Computed values

Q: What does r²SCAN give for ZrRuZn2 (Pmmn)?
A: The energy of formation is -0.4 eV per atom.

Q: What does r²SCAN give for Sc3Au2In3 (P-62m)?
A: The energy of formation is -0.7 eV per atom.

Q: What does r2SCAN+rVV10 give for Ba3PdAs (No. 14)?
A: The energy of formation is -0.9 eV per atom.

Q: What does r2SCAN+rVV10 give for CsUIrS3 (Cmcm)?
A: The energy of formation is -1.3 eV per atom.

Task: estimate the r²SCAN result for CaTh3N4 (No. 221).
Answer: energy of formation -1.7 eV per atom

Task: estimate the r²SCAN result for Li2MgZnF6 (No. 146).
Answer: energy of formation -3.2 eV per atom

Task: estimate the r2SCAN+rVV10 result for rhenium hexachloride (No. 148).
Answer: energy of formation -0.8 eV per atom

Task: estimate the r²SCAN result for Zr4Pt2N (No. 227).
Answer: energy of formation -1.3 eV per atom